We ran HSE06 on the point defect P_{Hf} in monoclinic HfO2 (charge 0, spin 1/2, about C1 symmetry) (remark: this charge is never the stable one) and found that its net unpaired spin on all hafnium atoms combined is 0.01 electrons, its net unpaired spin on all oxygen atoms combined is 0.42 electrons and its net unpaired spin on all phosphorus atoms combined is 0.56 electrons.